Calculated properties

AlIn₅Mg₆ [Immm, orthorhombic]
functional: DFT-r2SCAN
absorption of a small sphere in water (400 to 700 nm): 5.3 μm²/μm³
absorption of a small sphere in water (700 to 1350 nm): 3.0 μm²/μm³

Ti₆Ba₂O₁₁N₂ [Cm, monoclinic]
functional: DFT-r2SCAN
volume: 12.9 Å³ per atom

Al₂Ir₂Co₂MnZr [P-4m2, tetragonal]
functional: DFT-r2SCAN
formation energy: -0.71 eV per atom

CaKRbCl₄ [I4mm, tetragonal]
functional: r2SCAN+rVV10 shifted to the HSE06 gap
refractive index at long wavelengths: 1.58
electronic permittivity: 2.49
refractive index at 589 nm: 1.60
birefringence at long wavelengths: 0.005
birefringence at 589 nm: 0.005
Abbe number: 46